Computed values

With DFT (PBEsol), we obtain for one Cu adatom on strained Rh(111) (ε$_{xx}$ = ε$_{yy}$ = +3%) a distance to the nearest Rh atom (at the easiest hop's saddle) of 2.39 Å, a height above the clean surface's outermost atom (at the easiest hop's saddle) of 1.86 Å, a Bader charge (at the easiest hop's saddle) of 0.16 e and a magnitude of its Hirshfeld spin moment (at the easiest hop's saddle) of 0.00 μB.